When the potassium cadmium antimonide KCdSb (P6<sub>3</sub>/mmc, #194) is calculated with WC (remark: doubtful: it includes the strain energy of another functional's geometry), the formation energy is -0.36 eV per atom.
When Rb<sub>2</sub>LiInBr<sub>2</sub>Cl<sub>4</sub> (P-1, #2) is calculated with vdW-DF-C09, the formation energy is -2.02 eV per atom.